Simulation summary

crystal	symmetry	system	functional	result
Zn6S3Se2Te	R3m, #160	shear strain of +4.5% between the [0001] and [1-100] directions	HSE	calculated energy band gap 1.2 eV
Mn3FeCoGe3	P6322	-	r²SCAN	N(E) within ~0.4 eV of EF 0.536 states/eV per atom; spin polarization ratio near the Fermi energy -42.38 %; largest on-site spin moment 3.381 μB